When a C-on-S substitution (C_S) in 2H-tungsten(IV) sulfide (P6_3/mmc) (spin-polarized, total moment 0 μB at charge state 0 and 1 μB at charge state -1) is calculated with HSE06 + one-dimensional multiphonon theory (remark: from an extrapolated curve; other routes probably dominate; such values missed their lab check badly, and real capture can be far faster), the direct multiphonon capture coefficient at 300 K (hole capture at charge -1) is 1.2e-10 cm³/s and the activation energy of the capture cross-section near 300 K (hole capture at charge -1) is 0.09 eV.
When an O atom (neighbours Ga at 1.81 Å (which has 4 O), Ga at 1.86 Å (5 O), In at 2.35 Å (6 O); 2.6 Å from the defect) at interstitial H (charge -1; as H on metal; nearest metals In at 1.8 Å, In at 1.9 Å, In at 2.7 Å, In at 3.0 Å and Zn at 3.2 Å) in In-Ga-Zn oxide (amorphous, 3:2:1 metal atomic ratio) is calculated with LAK on r²SCAN geometries (remark: such values missed their lab check; a learned potential made the glass; usually not the lowest form at this charge), the quadrupole coupling C_Q of ¹⁷O is -4.26 MHz and the field-gradient asymmetry η is 0.59.
We ran HSE06 on r²SCAN geometries on a Zn atom (bonded to 4 O at 1.94 to 2.19 Å) in amorphous In-Zn oxide (In:Zn = 1:3) (defect-free, quenched sample 5) (remark: such values missed their lab check; a learned potential made the glass) and found that its quadrupole coupling C_Q of ⁶⁷Zn is 36.7 MHz.
We ran optB86b-vdW on a 5-layer stack of BN in Ab Bc Cb Bc Ab stacking (stacking sequence read from the bottom up, capital letters denote anions) (remark: not checked against measurements; this method probably binds layers somewhat too strongly) and found that its interlayer binding energy (per interface) is 25.42 meV/Å².
We ran ωB97M-V/C-PCM//B3LYP-D4 on the aqueous cleavage of the Si-Ge bond of Si(OH)3-Ge(SiH3)3 (a cluster model of SiGe) by F⁻ (3 further explicit waters, etchant at 1 mol/L, associative path) (remark: this method missed its lab check) and found that its Gibbs energy of the reactant complex relative to the separated reactants (25 °C) is 4.9 kJ/mol, its Gibbs energy of the first transition state relative to the separated reactants (Si-F forms, 25 °C) is 39.4 kJ/mol, its Gibbs energy of the first intermediate relative to the separated reactants (adduct, 25 °C) is 20.4 kJ/mol, its Gibbs energy of the second transition state relative to the separated reactants (Si-Ge breaks, 25 °C) is 12.0 kJ/mol, its Gibbs energy of the second intermediate relative to the separated reactants (with the bond broken and a new group on the center, 25 °C) is -33.6 kJ/mol and its Gibbs energy of the third transition state relative to the separated reactants (H transfer, 25 °C) is -2.7 kJ/mol.
We ran LDA + Kubo-Greenwood on PBEsol geometries on tungsten atoms randomly occupying titanium lattice sites in cubic titanium(III) nitride (Fm-3m) (12.0 defects per 100 lattice sites, i.e. 24% of the Ti sublattice, static lattice, directionally averaged) and found that its residual resistivity is 56.4 μΩ cm and its residual resistivity per defect concentration is 4.7 μΩ cm per % of sites.
We ran r²SCAN+rVV10//rev-vdW-DF2 on the reaction Ru(cymene)(chd)* + O* → Ru(chd)* + cyclo[C(CH(CH3)2)CH(O)CHC(CH3)CHCH]* on Ru(0001) precovered with 5.0 O per nm² (1.59 nm² cell, chd: 1,3-cyclohexadiene, cymene: p-cymene) (remark: the same calculation in rev-vdW-DF2 missed its lab check on clean surfaces' barriers; only an estimate, as no saddle converged; the clean surface's cell may differ in width; the clean surface's value is doubtful) and found that its energy of the transition state less that on the clean surface, both relative to the gas is 1.11 eV.
When the ionizing collision of an electron with a free FeF2(CO)2 molecule producing FeF(CO)2 + F⁺ + 2e is calculated with CCSD(T)//ωB97X-D3(BJ) (remark: not checked against measurements; a ground state's spin is unsure; spin-contaminated), the thermochemical threshold energy at 0 K is 22.12 eV.
We ran harmonic transition-state theory on optB88-vdW//rev-vdW-DF2 on *CH3CH(CH3)OH → *CH3CH(CH3)O + *H on PF3*-precovered Ir(111), 2.9 PF3* nm⁻² (periodic surface cell of 1.03 square nanometres) (remark: the same calculation in rev-vdW-DF2 missed its lab check on clean surfaces' barriers; may be too fast, as any rise to the separated fragments isn't counted) and found that its log10 of the forward rate constant in s⁻¹ (200 °C) is 6.0, its log10 of the forward rate constant in s⁻¹ (300 °C) is 7.1 and its log10 of the forward rate constant in s⁻¹ (400 °C) is 7.9.
We ran r²SCAN on an O atom (bonded to 2 Ga and 1 Zn at 1.84 to 1.96 Å) in Ga-Zn-O in the amorphous phase (Ga:Zn at. ratio 1:1) (non-defective cell, melt-quench realization 3) (remark: such values missed their lab check; a learned potential made the glass) and found that its quadrupole coupling C_Q of ¹⁷O is 4.95 MHz and its field-gradient asymmetry η is 0.48.
When an O atom (neighbours Zn at 2.02 Å (which has 5 O), In at 2.17 Å (5 O), In at 2.18 Å (5 O), Zn at 2.29 Å (4 O); 2.66 Å from the defect) at an O vacancy (charge 0; the missing O was bonded to 2 In and 2 Zn; nearest metals In at 1.7 Å, In at 2.0 Å, Zn at 2.1 Å, Zn at 2.5 Å and In at 3.6 Å) in In-Zn-O in the amorphous phase (In:Zn at. ratio 1:1) (1 eV smearing, energy calibration from the experimental ZnO peak position) is calculated with r²SCAN with a full core hole (remark: not checked against measurements; a learned potential made the glass), the peak cross-section of the O K-edge absorption (1st of 2 peaks) is 0.99 Mb and the peak cross-section of the O K-edge absorption (2nd of 2 peaks) is 0.79 Mb.
When an O atom (in C2H6GaO3; bonded to 2 O; accepting an H bond from O) of the adsorbed product of the step O-GaMe2* + O3 → O-GaMe(OOOMe)* (earlier: GaMe3 binds at O-H and loses Me as CH4) on hydroxylated β-Ga2O3(010), with 5.8 terminal OH and 5.8 bridging OH per nm² (coverage 0.73 per nm²) is calculated with HSE06 ΔSCF on r²SCAN+rVV10 geometries (remark: not checked against measurements; the product may have lower forms; less sure, as electrons probably drifted into a level that the hole pulls down), the core-level O 1s binding-energy shift (relative to O bonded to 2 O in gaseous O3) is -7.55 eV.
When an In atom (with a share of the trapped electrons; neighbours O at 2.14, 2.15, 2.19 and 2.23 Å; nearest metal In at 2.87 Å; 2.23 Å from the defect) at an O vacancy (charge 0; the missing O was bonded to 3 In and 1 Zn; nearest metals In at 1.9 Å, In at 2.2 Å, Zn at 2.5 Å, In at 2.6 Å and Ga at 3.2 Å) in amorphous In-Ga-Zn oxide (In:Ga:Zn = 4:1:1) is calculated with r²SCAN ΔSCF (remark: not checked against measurements; a learned potential made the glass), the core-level In 3d binding-energy shift (relative to its element's mean in the defect-free film) is -0.38 eV.
When a Hf-on-Al substitution paired with an O vacancy (Hf_Al–V_O) in θ-aluminum(III) oxide (C2/m) (charge 0, spin 1/2, on the Al site with 6 O at a mean 1.93 Å and the O site with 3 Al at a mean 1.79 Å, about Cs symmetry, nucleus: O with 3 Al at 1.74 to 1.87 Å, 3.34 Å from the atom with the most spin, mean of 2 alike) is calculated with DD-PBE0 on HSE06 geometries, the isotropic ¹⁷O hyperfine coupling a is -37.8 MHz, the axial ¹⁷O hyperfine coupling b (A∥ = a + 2b) is -4.15 MHz, the quadrupole coupling eQVzz/h of ¹⁷O is 3.98 MHz and the net spin on the atom (in its Voronoi cell) is 0.034 electrons.
When a Ge-on-Si substitution paired with a vanadium-on-Si substitution in 4H-carborundum (P6_3mc) (4H polytype, charge 0, spin 1/2, on the hexagonal site of Si and the quasi-cubic site of Si, about Cs symmetry, nucleus: Ge with 4 C at 1.95 to 1.97 Å, part of the defect, 3.14 Å from the atom with the most spin) is calculated with HSE06 (remark: the isotropic part lacks core polarization), the isotropic ⁷³Ge hyperfine coupling a is -0.52 MHz and the axial ⁷³Ge hyperfine coupling b (A∥ = a + 2b) is 0.16 MHz.
We ran r²SCAN+rVV10 on AlN(0001), with three F for every four top Al atoms, after replacing 2.0 N per nm² by 3 F each (1.00 nm² cell) (remark: a rebuilt layer, which a real surface needn't reach; from a provisional projection; the polar slab has an unscreened field) and found that its mean ICOHP of the intact back bonds to F before the modification (lifted surface Al bonded to 1 F of the added atoms) is -2.78 eV and its mean ICOHP of the intact back bonds to F after the modification (lifted surface Al bonded to 1 F of the added atoms) is -5.81 eV.
When the gas-phase protolysis YCp3 + HI → YCp2I + CpH is calculated with transition-state theory with Eckart tunneling on PBE0-D3(BJ)//ωB97X-D3(BJ) (remark: the same calculation in ωB97M-V missed its lab check on rates), the log10 of the rate constant in cm³ molecule⁻¹ s⁻¹ (100 °C, high-pressure limit) is -11.7, the log10 of the rate constant in cm³ molecule⁻¹ s⁻¹ (200 °C, high-pressure limit) is -12.0, the log10 of the rate constant in cm³ molecule⁻¹ s⁻¹ (300 °C, high-pressure limit) is -12.2 and the log10 of the rate constant in cm³ molecule⁻¹ s⁻¹ (400 °C, high-pressure limit) is -12.3.
We ran B3LYP-D4/C-PCM on the reaction of H2O2 with YF2(H2O)–OY(OH)2(H2O) (model compound for Y2O3) in water that cleaves the Y–O linkage but not the reagent's O–O bond (1 M etchant, 3 more waters treated explicitly, bond from the metal to the incoming group forms first) (remark: this method missed its lab check; the metal has fewer neighbors than in many solids, so may react far more easily than its film; the metal may hold too few waters; ωB97M-V's barriers on metals are below measured ones; forms with a further bridge, which can be much lower, were left out) and found that its Gibbs energy rise at 25 °C (between the two points that set ωB97M-V's barrier) is 39.1 kJ/mol.
When Be_Al substitutional defect at a 30° Shockley partial with Al core in cubic aluminium antimonide (F-43m) (Burgers vector 1/6⟨112⟩, line along ⟨110⟩, glide plane (111), core structure: glide set, with its core atoms paired along the line, one defect per 17.5 Å of line) is calculated with r²SCAN, the distance from Be to its nearest atom (in the bulk, charge -1) is 2.50 Å and the Löwdin charge of Be (in the bulk, charge -1) is 1.30 e.
We ran rev-vdW-DF2//r²SCAN+rVV10 on the etch step *HfBr + HBr(g) → *HfBr-Br + H (on 1 O) (HBr splitting its H-Br bond; once the site has reacted with 1 HBr) on pristine amorphous HfO2 surface (in-plane supercell area: 1.19 nm2) (remark: not checked against measurements; a barrierless path may exist; a lower path may exist; one patch of a glass that a learned potential made; the product is barely a minimum) and found that its reverse barrier is -0.01 eV.
We ran rev-vdW-DF2 on a bilayer of PtSSe (Se-Pt-S from the bottom) on H-MoTe2 midway between AbA BcA and AbA CaB stacking (sites lettered from the bottom, anions in capitals, strained to a common lattice) (remark: not checked against measurements; sensitive to the choice of valence shells) and found that its energy relative to AbA BcA stacking is 23.68 meV per unit cell and its interlayer spacing between the facing atomic planes is 3.352 Å.
When cleavage through a sheet of interstitial He in the (0001) plane of Co (P63/mmc) (4.78 He per nm² or 1 per 4 primitive cells of the plane, neutral cell, cut between atomic planes 1.98 Å apart) is calculated with PBEsol, the largest atomic magnetic moment (at a rigid opening of 2.2 Å) is 1.84 μB and the largest atomic magnetic moment (rigidly separated, far apart) is 1.82 μB.
We ran RPBE on r²SCAN geometries on solute Ge atoms in tetragonal Ta4N5 (I4/m) (chemical potentials bounded by the elemental phases or spontaneous vacancy formation, competing compounds not considered) (remark: not checked against measurements; this route is in doubt) and found that its equilibrium activation energy of diffusion as an interstitial, from its most stable site (Ta-rich) is 4.93 eV and its equilibrium activation energy of diffusion as an interstitial, from its most stable site (N-rich) is 5.54 eV.
We ran r²SCAN on an In atom (bonded to 5 O; to 6 O without the defect; 2.23 Å from the defect) at an O vacancy (charge +2; the missing O was bonded to 4 In; nearest metals In at 2.2 Å, In at 2.2 Å, In at 2.4 Å, In at 2.4 Å and In at 3.0 Å) in amorphous In-Zn oxide (In:Zn = 5:1) (remark: not checked against measurements; a learned potential made the glass; without the cell's charged background, about 0.2 eV higher per unit of positive charge; with the core hole its sign may differ) and found that its initial-state In 1s binding-energy shift (relative to its element's mean in the defect-free film) is 0.15 eV and its initial-state In 1s binding-energy shift (relative to the same atom without the defect) is 0.26 eV.
When an O atom (bonded to 1 In and 2 Ga; 2.64 Å from the defect) at an O vacancy (charge +2; the missing O was bonded to 1 In and 2 Ga; nearest metals Ga at 1.7 Å, Ga at 2.0 Å, In at 2.5 Å, Ga at 3.0 Å and Ga at 3.0 Å) in In-Ga-O in the amorphous phase (In:Ga at. ratio 1:2) is calculated with LAK on r²SCAN geometries (remark: such values missed their lab check; a learned potential made the glass), the quadrupole coupling C_Q of ¹⁷O is 5.27 MHz.
When the gas-phase reaction MoO2I2 + (CH3)3CNH2 → MoO2((CH3)3CNH)I + HI is calculated with PBE0-D3(BJ)//ωB97X-D3(BJ) (remark: the same calculation in ωB97M-V missed its lab check on activation energies), the activation enthalpy at 298 K (from separated reactants, singlet path) is 23.2 kJ/mol.
We ran r²SCAN+rVV10//rev-vdW-DF2 on the decomposition of surface-bound SiH2I2 to surface-bound SiHI2 and H on Si-terminated IrSi(011) (b < a < c) bearing an Ir precoverage of 19.1 per nm² (periodic surface cell of 1.57 square nanometres) (remark: not checked against measurements; it may split as it lands; the surface itself rearranges; an adsorbed state may be short-lived) and found that its reaction energy (each species adsorbed separately) is -1.98 eV.
When migration of the B interstitial in cubic hafnium(IV) carbide (Fm-3m) is calculated with r²SCAN+rVV10 on rescaled r²SCAN geometries (remark: not checked against measurements), the migration barrier for diffusion in three dimensions (without zero-point energy) is 0.66 eV and the migration barrier for diffusion in three dimensions (with zero-point energy from r2SCAN) is 0.66 eV.
We ran harmonic transition-state theory on RPBE//rev-vdW-DF2 on RhF4* → RhF3* + F* on C-precovered Al/Rh-terminated RhAl(110) (7.9 C/nm²) (periodic surface cell of 1.01 square nanometres) (remark: the surface itself rearranges; a bond is so stretched that an adsorbate may be little more than its pieces; the layer rearranges into a lower form than its reference; an adsorbed state may be short-lived; the layer rearranges into a higher form than its reference, and a lower one may exist; the layer has a lower arrangement that the search missed; counts from the reactant's rearranged layer; may include a further rebuilding of the surface; the layer is metastable; no saddle was found on the path; further bonds break past the saddle) and found that its log10 of the backward rate constant in s⁻¹ (300 °C, per site at unit coverages) is -7.9.
We ran LDA on Ruddlesden-Popper Sr5Ti4O13 with 1 Al_Ti + 1 Nb_Ti in a supercell of 2 formula units (lowest-energy ordering found, zero-stress cell, space group C2, in-plane axes of the ideal RP cell labeled a ≤ b, single domain at 0 K under fixed strain) (remark: the same calculation in r2SCAN+rVV10 missed its lab check) and found that its mean static permittivity is 89.6, its static permittivity along a is 118, its static permittivity along b is 120 and its static permittivity along c is 31.0.
When antipolar orthorhombic Pbca Hf0.5Zr0.5O2 (film constrained in plane to the (101) net of the polar phase, biaxially strained by +1%, own lowest-energy orientation, alloy modeled by one Hf16Zr16O64 SQS) is calculated with LDA (remark: not checked against measurements), the shortest edge of the pseudocubic cell is 4.987 Å, the middle edge of the pseudocubic cell is 5.047 Å and the longest edge of the pseudocubic cell is 5.212 Å.
When an O atom (bonded to 2 In, 1 Ga and 1 Zn; 3.39 Å from the defect) at an O vacancy holding one H (charge +1; as H on metal; the missing O was bonded to 2 Ga; nearest metals Ga at 1.8 Å, Ga at 2.4 Å, Zn at 2.7 Å, Ga at 2.9 Å and Zn at 3.0 Å) in amorphous In-Ga-Zn oxide (In:Ga:Zn = 1:4:1) is calculated with r²SCAN (remark: such values missed their lab check; a learned potential made the glass), the quadrupole coupling C_Q of ¹⁷O is -3.23 MHz and the field-gradient asymmetry η is 0.74.